First-principles data

Crystal; System; Theory; Remark; Interatomic O-H distance in the activated complex (bond made by the reaction) [Å]; Interatomic O-H distance in the activated complex (bond cleaved by the reaction) [Å]; O–Zr distance at the saddle point, shorter of two bonds broken by the reaction [Å]; O-Zr interatomic distance at the saddle point, longer of two bonds the reaction breaks [Å]; ν_imag of the transition state (lower bound) [cm-1]
clean monoclinic ZrO2(001) surface; "etch step *OH + *OH → *O + H2O(g) (H2O forming from OH and a neighbouring OH; once the site has reacted with 2 HBr), periodic surface cell, 1.07 nm² in area"; r²SCAN+rVV10; "the saddle covers only a later part of the step; the surface is metastable, as it has a lower form"; 1.14; 1.27; 2.18; 3.85; 211